First-principles data

| Compound | Space group | Case | Theory | Remark | γ (relative to bulk and molecular H₂) [J/m²] |
|---|---|---|---|---|---|
| GeSi3 | C2/m | (100) surface, 6.3 Å film, hydrogen-capped | MACE-MPA-0 (machine-learned potential) | - | 0.134 |
| orthorhombic SnSi₂Ge₃(1 0 0) slab | Pmn2₁ | 4.0 Å layer with hydrogen surface passivation | r2SCAN | - | 0.245 |
| 2H-SiC(10-10) slab | - | 10.7 Å layer with hydrogen surface passivation | MACE-MPA-0+D3(BJ) (machine-learned potential) | - | -0.077 |
| zinc-blende SiGe | F-43m | (110) surface, 9.8 Å film, hydrogen-capped | revTPSS | doubtful: it includes the strain energy of another functional's geometry | 0.217 |
| hexagonal-diamond Ge | P63/mmc | (11-20) surface, 4.0 Å film, hydrogen-capped | r2SCAN | doubtful: it includes the strain energy of another functional's geometry | 0.345 |
| SnSiGe2 | C2/m | (100) surface, 13.7 Å film, hydrogen-capped | PET-MAD-S 1.6 (machine-learned potential) | - | 0.328 |
| orthorhombic SnSi₂(1 1 0) slab | Imma | 3.9 Å layer with hydrogen surface passivation | PET-OMAD-S (machine-learned potential) | - | 0.221 |
| diamond (C) | - | (1 1 0) surface plane, 11.4 Å layer with hydrogen surface passivation | PET-MAD-S 1.6 (machine-learned potential) | - | -0.728 |
| orthorhombic SnSi₃(0 1 0) slab | Fmm2 | 9.7 Å layer with hydrogen surface passivation | PBE | - | 0.278 |
| Si(0 0 1) slab | - | 21.7 Å layer with hydrogen surface passivation | PW91 | doubtful: it includes the strain energy of another functional's geometry | 0.469 |
| trigonal SnGe(10-10) slab | P-3m1 | 11.1 Å layer with hydrogen surface passivation | PBEsol | - | 0.214 |